DFT results

* orthorhombic Ni4La3(010) [Cmcm, orthorhombic], spin polarisation off: r2SCAN vacuum work function 2.2 eV
* orthorhombic CuAsTe(100) [Pnma, orthorhombic]: r2SCAN vacuum work function 4.4 eV